crystal	case	theory	result
alpha-gallium nitride	Agᵢ center, charge +2, spin 1/2, about Cs symmetry, nucleus: Ga with 4 N at 1.88 to 2.03 Å and 1 Ag at 2.53 Å, 4.24 Å from the atom with the most spin, mean of 2 alike	hybrid DFT (HSE06)	e²qQ/h for ⁶⁹Ga -31.4 MHz; quadrupolar asymmetry parameter η_Q 0.42; spin density integrated over the atom's Voronoi cell 0.000 electrons; d-orbital spin population in the atom's PAW sphere 0.001 electrons
beta-gallium oxide	nearest-neighbor Li_{Ga}–Si_{Ga} pair, charge 0, spin 1/2, on the Ga site with 4 O at a mean 1.84 Å and the Ga site with 4 O at a mean 1.84 Å, about C1 symmetry, nucleus: Ga with 4 O at 1.83 to 1.87 Å, 3.34 Å from the atom with the most spin	r²SCAN on HSE06 geometries	e²qQ/h for ⁶⁹Ga 16.0 MHz; spin density integrated over the atom's Voronoi cell -0.002 electrons